Calculated properties

PBE predicts that Ce4AuCdCu2 (space group Pmmm) has a formation energy per atom of -0.22 eV per atom.
PBEsol predicts that In3AsSb2 (space group Imm2, #44) has a formation energy per atom of -0.11 eV per atom.